Computed values

Q: What does ωB97X-D3(BJ) give for the gas-phase formation of SiBr₃CH₂CH₃ and Zn(C₂H₅)Br from SiBr₄ and Zn(C₂H₅)₂ via ligand exchange?
A: The Si–C internuclear separation for the new bond in the first-listed product is 1.85 Å, the Mayer bond order (MBO) of the newly formed Si–C bond in the first product is 1.14, the Hirshfeld charge q(Si) in the first product is 0.30 e, the length of the newly formed Zn–Br bond in the second product is 2.24 Å, the Zn–Br Mayer bond order in the second product (new bond) is 1.04 and the Hirshfeld atomic charge of Zn in the second reaction product is 0.48 e.

Task: estimate the ωB97X-D3(BJ) result for the product complex of the gas-phase ligand exchange Pt(CH2CHCH2)2 + SiH2Cl2 → Pt(CH2CHCH2)Cl + SiH2ClCH2CHCH2 (singlet).
Answer: r_Si–C (bond formed during the reaction) 1.87 Å and Si-C Mayer bond order (bond formed by the reaction) 1.06

Task: estimate the ωB97X-D3(BJ) result for the transition state of the gas-phase ligand exchange Zn(CH3)2 + SiH2Cl2 → Zn(CH3)Cl + SiH2ClCH3 (singlet path).
Answer: forming Si–C bond length 2.23 Å and Mayer's bond order for the nascent silicon-carbon bond 0.60

Task: estimate the B3LYP-D4/C-PCM result for the second transition state in the aqueous oxidation of the Si-C bond of Si(OSiH3)3-CH3 (a cluster model of a low-k organosilicate) by H2O2 (3 further explicit waters, etchant at 1 mol/L, multistep oxidation; at this point: C-O forms, Si-C breaks and O-O breaks).
Answer: Si–C_LG distance (LG: leaving group) 1.990 Å and absolute value of the imaginary frequency 552 cm⁻¹

Task: estimate the ωB97X-D3(BJ) result for the gas-phase formation of SiH₂(CH₃)₂ and BH₂CH₃ from SiH(CH₃)₃ and BH₃ via ligand exchange.
Answer: Si–C bond distance (reacting bond, first reactant) 1.87 Å, MBO of the reacting Si–C bond in reactant 1 1.11, Si partial charge in the first reactant (Hirshfeld scheme) 0.36 e, second reactant's reacting B–H bond length 1.20 Å, Mayer bond index for the B-H bond that reacts in the second reactant 0.98 and B Hirshfeld charge (reactant 2) 0.18 e

Q: What does ωB97X-D3(BJ) give for the transition state of the gas-phase silylation Si(CH3)3(N(CH3)2) + SiH4 → CH3N(CH3)Si(CH3)2SiH3 + CH4 (singlet path)?
A: The Si-C distance (breaking bond) is 2.23 Å, the Mayer bond order for the Si-C bond being cleaved is 0.50, the H-Si distance (breaking bond) is 2.06 Å, the Mayer bond order for the H-Si bond being cleaved is 0.32, the silicon–silicon separation in the developing bond is 2.88 Å and the Mayer BO (Si-Si, forming) is 0.42.

Task: estimate the ωB97X-D3(BJ) result for gaseous SiMe2I⁻ (singlet, anion of: iododimethylsilicon).
Answer: r(Si-C) (center to ligand) 1.935 Å, Si–I distance 2.644 Å, θ(C–Si–C) 97 ° and C–Si–I angle 95 °

Q: What does B3LYP-D4/C-PCM give for the first intermediate in the aqueous cleavage of the Si-C bond of Si(OH)3-CH2SiH3 (a cluster model of SiC or SiCO) by HF with H3O⁺ (3 further explicit waters, etchant at 1 mol/L, its parts already together, dissociative path; at this point: with the bond whole)?
A: The Si–C_LG distance (LG: leaving group) is 2.027 Å.

Task: estimate the B3LYP-D4/C-PCM result for the first transition state in the aqueous cleavage of the Si-C bond of Si(OH)3-CH2SiH3 (a cluster model of SiC or SiCO) by HF2⁻ (6 further explicit waters, etchant at 1 mol/L, associative path; at this point: Si-F forms).
Answer: Si–C_LG distance (LG: leaving group) 1.858 Å, absolute value of the imaginary frequency 163 cm⁻¹, forming Si–F bond distance 2.239 Å and angle between the forming bond and the leaving-group bond 85 °

Task: estimate the B3LYP-D4/C-PCM result for the second intermediate in the aqueous cleavage of the Si-C bond of SiF3-CH3 (a cluster model of a low-k organosilicate) by F⁻ (4 further explicit waters, etchant at 1 mol/L, associative path; at this point: adduct).
Answer: Si–C_LG distance (LG: leaving group) 1.893 Å, length of the new Si-O bond 2.037 Å and angle between the newly formed bond and the leaving-group bond 178 °

Task: estimate the ωB97X-D3(BJ) result for gaseous SiMe(OEt)3 (name: triethoxy(methyl)silane).
Answer: r(Si-C) (center to ligand) 1.850 Å, smallest silicon–oxygen internuclear separation (central atom to ligand) 1.635 Å, longest Si(center)–O(ligand) distance 1.646 Å, smallest ∠(C–Si–O) 106 °, largest C–Si–O bond angle 112 ° and smallest ∠(O–Si–O) 105 °

Q: What does ωB97X-D3(BJ) give for gaseous SiEtF (name: ethylfluorosilicon)?
A: The r(Si-C) (center to ligand) is 1.888 Å, the Si–F distance is 1.625 Å and the C–Si–F angle is 99 °.

Q: What does B3LYP-D4/C-PCM give for the intermediate minimum on the reaction profile for Si–C scission by OH⁻ in the water-solvated SiCN model cluster Si(NH₂)₃-CH₂SiH₃ (3 further explicit waters, etchant at 1 mol/L, associative path; at this point: adduct)?
A: The Si–C_LG distance (LG: leaving group) is 1.918 Å, the length of the new Si-O bond is 1.826 Å and the angle between the newly formed bond and the leaving-group bond is 93 °.

Task: estimate the ωB97X-D3(BJ) result for the transition state for gas-phase ligand exchange between AlH(CH₃)₂ and SiCl₄ to give AlH(CH₃)Cl and SiCl₃CH₃ (singlet path).
Answer: forming Si–C bond length 2.37 Å and Mayer's bond order for the nascent silicon-carbon bond 0.49

Q: What does B3LYP-D4/C-PCM give for the second transition state in the aqueous cleavage of the Si-C bond of Si(OH)3-CH2SiH3 (a cluster model of SiC or SiCO) by HF (1 further explicit water, etchant at 1 mol/L, dissociative path; at this point: Si-F forms and 2 H transfers)?
A: The Si–C_LG distance (LG: leaving group) is 3.758 Å, the absolute value of the imaginary frequency is 112 cm⁻¹, the forming Si–F bond distance is 2.648 Å and the angle between the forming bond and the leaving-group bond is 135 °.

Task: estimate the ωB97X-D3(BJ) result for the transition state of the gas-phase ligand exchange In(CH3)3 + SiCl4 → In(CH3)2Cl + SiCl3CH3 (singlet path).
Answer: forming Si–C bond length 2.46 Å and Mayer's bond order for the nascent silicon-carbon bond 0.46